Task: estimate the optB88-vdW//rev-vdW-DF2 result for SiHN(CH3)2* → N(CH3)2* + SiH* over the Si-terminated (011) facet of PtSi (b < a < c) (remark: the same calculation in rev-vdW-DF2 missed its lab check).
Answer: barrier height from the adsorbed reactant to the transition state 0.52 eV

Q: What does r2SCAN+rVV10 give for H atom adsorbed on an otherwise clean β-Mo2N(001) slab (coverage 0.69 per nm²) (remark: this method missed its lab check; the surface is metastable, as it has a lower form)?
A: The adsorption energy, defined as E(adsorbate/surface) − E(surface) − E(free adsorbate) is -2.82 eV and the energy of adsorption from half an isolated H2 molecule is -0.49 eV.